compound, space group, case, theory, result
Ti3Cr2, "R-3m, no. 166", -, DFT-r2SCAN, average DOS within approximately ±0.2 eV of the Fermi level 0.779 states/eV per atom
IrGa2Al6, P-62m, -, r2SCAN+rVV10, average DOS within approximately ±0.2 eV of the Fermi level 0.274 states/eV per atom
dimanganese boride (Mn2B), "I4/mcm, no. 140", -, DFT-PBEsol, average DOS within approximately ±0.2 eV of the Fermi level 0.796 states/eV per atom
Nb6NiPt, "Pm-3, no. 200", -, HISS+SOC, average DOS within approximately ±0.2 eV of the Fermi level 0.692 states/eV per atom
TiW6Al, R-3m, -, MS1, average DOS within approximately ±0.2 eV of the Fermi level 0.721 states/eV per atom
Sc2ZrTaN4, "P2/m, no. 10", -, TASK, average DOS within approximately ±0.2 eV of the Fermi level 0.259 states/eV per atom
MoCu, "Pmma, no. 51", -, DFT-HSE06, average DOS within approximately ±0.2 eV of the Fermi level 0.517 states/eV per atom; ⟨vF⟩ 5.125 10⁵ m/s
Y4PSe2S, "P2/m, no. 10", -, TPSS, average DOS within approximately ±0.2 eV of the Fermi level 0.367 states/eV per atom
CaRuFeGe2, "I-4m2, no. 119", -, DFT-PBEsol, average DOS within approximately ±0.2 eV of the Fermi level 0.751 states/eV per atom; spin polarization ratio near the Fermi energy -51.92 %; maximum site-projected spin moment 1.785 μ_B; E_MAE (easy axis > 0) 0.001 meV/atom; magnetocrystalline anisotropy energy per unit volume (positive values favor an easy axis) 0.011 MJ/m³; local orbital moment on the most magnetic species 0.056 μ_B
Ni3AuCu2Sn2, "Amm2, no. 38", "+3% strain along [001], no Poisson relaxation", DFT-PBEsol, average DOS within approximately ±0.2 eV of the Fermi level 0.573 states/eV per atom; ΔE vs. the undeformed cell 6.753 meV/atom; σ_uniaxial (tensile > 0) 5.361 GPa
selenium (Se), "Pm-3m, no. 221", under 1.5 GPa pressure, rSCAN, average DOS within approximately ±0.2 eV of the Fermi level 0.464 states/eV per atom; ⟨vF⟩ 16.76 10⁵ m/s
MgCd3Ga5, "Fmm2, no. 42", +3.6% [100]/[001] shear strain, r2SCAN-L, average DOS within approximately ±0.2 eV of the Fermi level 0.368 states/eV per atom